Simulation summary

According to TPSS, HfNbSi₂C₄ [#156] (SL with (m, n) = (1, 1)) has a density of states N(E) averaged over approximately EF ± 0.4 eV of 0.299 states/eV per atom.
At the LDA level, Cr [Im-3m] shows a density of states N(E) averaged over approximately EF ± 0.4 eV of 0.737 states/eV per atom.